Simulation summary

When a pair made of barium at the hafnium position and an oxygen vacancy (BaHf–VO) in monoclinic HfO₂ (#14) (charge +1, spin 1/2, on the O site with 3 Hf at a mean 2.08 Å, about C1 symmetry, nucleus: Hf with 7 O at 2.01 to 2.27 Å, 4.07 Å from the atom with the most spin) is calculated with r²SCAN on HSE06 geometries (remark: this charge is never the stable one; the isotropic part lacks core polarization), the isotropic hyperfine coupling constant of ¹⁷⁷Hf is 3.24 MHz and the ¹⁷⁷Hf anisotropic hyperfine parameter b (A∥ = a + 2b) is 1.15 MHz.